| crystal | system | theory | remark | initial-state O 1s core-level shift (CLS) from the mean O binding energy in the defect-free film [eV] | initial-state O 1s core-level binding energy shift relative to the same atom in the defect-free structure [eV] |
|---|---|---|---|---|---|
| a-InGaZnO (In:Ga:Zn = 3:1:1) | O atom (bonded to 1 In and 2 Ga; 2.50 Å from the defect) at an O vacancy holding two H (charge 0; as two H on metals; the missing O was bonded to 3 In and 1 Ga; nearest metals Ga at 1.8 Å, In at 2.3 Å, In at 2.7 Å, In at 2.7 Å and In at 3.4 Å) | r²SCAN | not checked against measurements; a learned potential made the glass; with the core hole its sign may differ | -0.34 | -0.56 |